At the vdW-DF-cx level, B2 TaMo ((111)-plane biaxial strain: +1.5%) shows an atomic volume of 16.7 Å3/atom.